With DFT-PBEsol, we obtain for zinc-blende SeZn (uniaxial strain ∥ [111]: +2%) a computed E_gap of 1.14 eV. In experiments on unstrained SeZn (zincblende, F-43m), the band gap is 2.71 eV (300 K).
Calculations on ZB InP (uniaxial strain ∥ [111]: -1.2%) with HSE03 yield a computed E_gap of 1.25 eV. Experimentally, unstrained InP (zincblende, F-43m) has a band gap of 1.34 eV (300 K, direct).